Q: What does PBEsol ΔSCF on r2SCAN+rVV10 geometries give for a surface Y atom (bonded to 5 O, and to O of the adsorbate; 0.8 Å below the adsorbate-free surface's top heavy atom) beside reacted hexafluoroacetylacetone (enol) (split into C5HF6O2 (on Y) and H (on O)) on clean Y<sub>2</sub>O<sub>3</sub>(111) (bixbyite, space group Ia-3) (adsorbate coverage of 0.52 per nm²) (remark: its lab check passed, but had no case like this; its calibration, in a metal, may not carry over; other products may be lower; less sure for a transition metal in a compound)?
A: The binding energy E<sub>b</sub> of the yttrium 3d5/2 level with respect to the vacuum level of the surface without adsorbates (calibrated to one measured line) is 161.11 eV.